First-principles data

With SOGGA, we obtain for tetragonal ScSbTe (P4/nmm) (lattice fixed to that of ScSbSe) a calculated band gap of 0.00 eV. Experimentally, unstrained InPO4 (orthorhombic, Cmcm) has a band gap of 4.5 eV. With HSE03, we obtain for tetragonal InPO4 (I41/amd) (lattice fixed to that of LuPO4) a calculated band gap of 4.41 eV.